First-principles data

Compound & Space group & System & Theory & Remark & Result \\
\hline
Mo₂NbTa₄ & Cmmm, #65 & - & HSE06 hybrid DFT & - & compression modulus 217 GPa \\
Ir₄MnY₂Si₃ & P4̄m2, #115 & La(Y) defect, 1 out of 8 & r2SCAN meta-GGA & not the ground state & density of states within about 0.4 eV of the Fermi energy 0.487 states/eV per atom; spin polarization P close to the Fermi level -6.05 %; total spin moment per cell 14.38 μ_B; largest single-site spin moment (m_max) 3.675 μ_B \\